Computed values

| Formula | Symmetry | System | Method | Seebeck coefficient at 600 K and a carrier concentration of 1e+18 cm⁻³ [uV/K] | Seebeck coefficient at 600 K and a carrier concentration of 1e+19 cm⁻³ [uV/K] | Seebeck coefficient at 600 K and a carrier concentration of 1e+20 cm⁻³ [uV/K] | Seebeck coefficient at 600 K and a carrier concentration of 1e+21 cm⁻³ [uV/K] |
|---|---|---|---|---|---|---|---|
| YSc3(BO3)4 | #2 | holes in the valence band | HSE06 with spin–orbit coupling | 817 | 619 | 421 | 226 |